DFT results

When the (10-11) surface of Ca4Ag2Ga (space group R-3m) (13.1 Å film) is calculated with MACE-MPA-0 (machine-learned potential), the surface energy is 0.55 J/m².